DFT results

compound, symmetry, system, functional, remark, result
monoclinic HfO2, P21/c, "F on O's site next to interstitial H, charge -1, spin 1/2, on the O site with 3 Hf at a mean 2.08 Å, about C1 symmetry, nucleus: O with 4 Hf at 2.12 to 2.28 Å, 2.12 Å from the atom with the most spin", HSE06 hybrid DFT, this charge is never the stable one, "isotropic ¹⁷O hyperfine constant A_iso -4.98 MHz; oxygen-17 anisotropic hyperfine constant b, defined by A∥ = a + 2b -5.77 MHz; ¹⁷O quadrupolar coupling constant C_Q 0.49 MHz; asymmetry parameter of the electric-field-gradient (EFG) tensor 0.73; net spin within the atom's Voronoi cell 0.082 electrons; s contribution to the site's PAW-sphere spin magnetisation 0.001 electrons"
alpha-quartz SiO2, P3_221, "Sn-O pair (Sn_Si–O_i), charge +2, spin 1, about C1 symmetry, nucleus: O with 1 O at 1.22 Å, part of the defect and with the most spin", PBEsol on HSE06 geometries, -, "isotropic ¹⁷O hyperfine constant A_iso -13.3 MHz; oxygen-17 anisotropic hyperfine constant b, defined by A∥ = a + 2b 49.8 MHz; ¹⁷O quadrupolar coupling constant C_Q -8.98 MHz; net spin within the atom's Voronoi cell 1.085 electrons"
alpha-Al2O3, R-3c, "Ga substitutional on Al (Ga_Al), charge -1, spin 1/2, about C3 symmetry, nucleus: O with 4 Al at 1.86 to 1.99 Å, 3.2 Å from the atom with the most spin, mean of 3 alike", DD-PBE0 on HSE06 geometries, this charge is never the stable one, "isotropic ¹⁷O hyperfine constant A_iso -7.46 MHz; oxygen-17 anisotropic hyperfine constant b, defined by A∥ = a + 2b -0.62 MHz; ¹⁷O quadrupolar coupling constant C_Q 2.30 MHz; net spin within the atom's Voronoi cell 0.008 electrons"